DFT results

compound & space group & theory & in-plane ⟨mh*⟩ (HSE06) [m_0] \\
\hline
Si(SO4)2 & P-3 & HSE & 5.18 \\
HfMo₂O₈ & P-3m1 & HSE & 4.43 \\
Tl₂SrF₄ & I4/mmm & HSE & 2.96 \\